According to PET-OMAD-S (machine-learned potential), YTaAl (P4/nmm) has a volume per atom of 21.8 Å³ per atom.
According to MACE-MPA-0 (machine-learned potential), Mn5Fe7Co2Ge2 (#6) has a volume per atom of 11.8 Å³ per atom.
At the PET-OMat-S (machine-learned potential) level, Sb5Se5S2 (#12) shows a volume per atom of 28.2 Å³ per atom.
At the DFT-r2SCAN level, K2NaCdF6 (#87) shows a volume per atom of 15.6 Å³ per atom.